DFT results

We ran r2SCAN with half a core hole on an O atom (of a hydroxyl; neighbours Zn at 2.03 Å (which has 4 O), Zn at 2.07 Å (5 O), In at 2.35 Å (6 O); H at 0.970 Å; 0.97 Å from the defect) at interstitial H (charge +1; as a hydroxyl; nearest metals In at 2.5 Å, Zn at 2.5 Å, Zn at 2.5 Å, Ga at 2.8 Å and Zn at 3.1 Å) in amorphous InGaZnO4 (1 eV broadening, energy scale calibrated to ZnO's measured peak) (remark: not checked against measurements; a learned potential made the glass) and found that its O K-edge XAS peak cross-section (1st of 2 peaks) is 1.44 Mb and its peak absorption cross section at the oxygen K edge (2nd peak out of 2) is 1.01 Mb.
We ran r2SCAN on an O atom (bonded to 3 Ga; 3.45 Å from the defect) at an O vacancy holding one H (charge -1; as H on metal; the missing O was bonded to 2 Ga and 1 Zn; nearest metals Ga at 1.6 Å, Zn at 1.8 Å, Ga at 3.1 Å, Zn at 3.4 Å and Ga at 3.5 Å) in a-Ga-Zn-O (cation ratio Ga:Zn = 2:1) (remark: not checked against measurements; a learned potential made the glass; metals trap two of the electrons; without the cell's charged background, about 0.2 eV higher per unit of positive charge; with the core hole its sign may differ) and found that its initial-state contribution to the O 1s binding energy shift from the average over O atoms in the defect-free film is 0.29 eV and its initial-state O 1s core-level binding energy shift relative to the same atom in the defect-free structure is -0.12 eV.
When an O atom (bonded to 3 In and 1 Ga; to 2 In and 1 Ga without the defect; 2.40 Å from the defect) at interstitial H (charge -1; as H on metal; nearest metals Ga at 1.8 Å, In at 2.0 Å, In at 2.1 Å, Ga at 3.0 Å and Ga at 3.6 Å) in amorphous In-Ga oxide (In:Ga = 1:2) is calculated with r2SCAN (remark: not checked against measurements; a learned potential made the glass; usually not the lowest form at this charge; without the cell's charged background, about 0.2 eV higher per unit of positive charge; with the core hole its sign may differ), the initial-state contribution to the O 1s binding energy shift from the average over O atoms in the defect-free film is 0.38 eV and the initial-state O 1s core-level binding energy shift relative to the same atom in the defect-free structure is 0.11 eV.
When F on S's site in free-standing monolayer GeS (puckered) is calculated with HSE06, the lowest-energy charge state for a mid-gap Fermi level is 0.00 e, the q_max (stable charge states) is 1 e and the lower end of the range of stable charges is -1 e.
We ran r2SCAN on nitrogen on the oxygen site with added fluorine near the interface of a-Al₂O₃ on a-InGaZnO₄ (6.5 Å into the amorphous InGaZnO4 from interface 1) (remark: one site in one model; one charge is only metastable; the glass itself may hold the carrier; includes a wider rearrangement of the stack; an unsure charge correction; its depth differs with its charge; the same calculation in HSE06 missed its lab check) and found that its E(+5/+4) − EV, with EV of amorphous InGaZnO₄ is -0.16 eV.
When the band of the umbrella of GeH3 bonded to Ge (one mode per cell) at the reacting site after the step GeH4(g) → GeH3* + H* (at the two atoms of one dimer (bare Ge and bare Ge)) on bare Ge(001) slab with the (2×1) reconstruction (2.6 nm² cell) is calculated with PBEsol (remark: not checked against measurements; the product may have lower forms; rough, from few k-points), the in-plane infrared intensity Ix + Iy per cell is 160 km/mol.
When a complex of a Sn dopant on a Hf site and a Si dopant on a Hf site in monoclinic HfO₂ (No. 14) (in its lowest form at each charge) is calculated with HSE06 (remark: not checked against measurements), the P_min (q = -2, EF at VBM), lowest principal value of the elastic dipole tensor Pij (P > 0 for expansion) is 0.2 eV, the median eigenvalue of Pij for q = -2 and EF = Ev (positive = lattice expansion) is 17.5 eV and the largest principal value of the elastic dipole tensor in charge state -2 with the Fermi level at the VBM (positive for lattice expansion) is 26.6 eV.
When the reaction of MoBr₄(g) with 3 SiH₃Cl(g) to give MoSi₂(s), SiBr₄(g), 3 H₂(g) and 3 HCl(g) is calculated with ωB97M-V with measured sublimation enthalpies and rev-vdW-DF2's formation energy of the solid (remark: this method missed its lab check), the reaction enthalpy at 298 K is -2.71 eV.
When an ordered alloy with Ge on 1 of 8 In sites in InP (indium phosphide) (No. 216) (neutral In7GeP8 cell of symmetry F-43m, in tension along [111], other stresses relaxed) is calculated with RPBE (remark: not checked against measurements; earlier instabilities weren't tested), the ideal strength in tension (first peak of the true stress vs. strain curve) is 8.68 GPa, the critical engineering strain εc at peak tensile stress is 16.3 % and the relative change in ideal tensile strength (ITS) compared with the undoped material is -6.6 %.
We ran r2SCAN+rVV10 on monolayer CuLaP₂S₆ with a CuInP₂S₆-type structure (in a form with no polar shift, on the polar form's lattice) (remark: not checked against measurements) and found that its energy measured from the polar state is 264.46 meV per 10-atom cell.
When a complex of a native O interstitial and a Hf dopant on a Si site in alpha-quartz SiO₂ (No. 154) (charge +2, spin 1, about C1 symmetry, nucleus: O with 1 O at 1.22 Å, part of the defect and with the most spin) is calculated with HSE06, the ¹⁷O Fermi contact term is -39.4 MHz, the anisotropic ¹⁷O hyperfine coupling constant b (A∥ = a + 2b) is 56.1 MHz, the ¹⁷O quadrupolar coupling constant CQ is -8.03 MHz, the electric field gradient asymmetry parameter is 0.40, the site spin magnetisation (Voronoi-cell integration) is 1.175 electrons and the PAW-sphere s spin population of the atom is 0.016 electrons.
We ran transition-state theory on PBEsol with r2SCAN+rVV10's prefactor on a lone O ad-atom on Ir(100) (remark: the same calculation in r2SCAN+rVV10 missed its lab check on barriers) and found that its jump rate per path along the easiest diffusion direction at 25 °C is 5.5e+07 s⁻¹, its jump rate per path along the easiest diffusion direction at 100 °C is 6.1e+08 s⁻¹, its jump rate per path along the easiest diffusion direction at 250 °C is 9.6e+09 s⁻¹ and its jump rate per path along the easiest diffusion direction at 400 °C is 4.4e+10 s⁻¹.